{"formula": "intermetallic ScAg", "case": "(110) slab, thickness ~10 Å, La replacing the outermost Sc atoms", "xc": "DFT (PBE)", "workfunction [eV]": 2.6}